DFT results

Formula, Symmetry, System, Theory, Result
Ag2GaS3, "Cc, #9", "arsenic substitutional on sulfur (site 3 of 3), substitution level 1/24", DFT-r2SCAN, electronic density of states near the Fermi level (within about 0.4 eV) 0.520 states/eV per atom
PtS2, P63mc, -, TASK, calculated lowest direct band-gap energy E_dir 1.526 eV